α-cristobalite SiO₂(101) surface with 4.9 single silanol groups per nm², band of the O-H stretch of hydrogen-bonded OH bonded to Si (2 modes per cell) at the reacting site before the step Hf-O-H* + ZnEt2 → Hf-O-ZnEt* + C2H6 (earlier: HfCl4 binds at O-H and loses Cl as HCl, then H2O replaces the grafted group's Cl with OH, releasing HCl (three times)), lateral cell size 1.6 nm² by rev-vdW-DF2 (remark: not checked against measurements) → integrated IR absorption intensity per cell, polarised along the surface normal 440 km/mol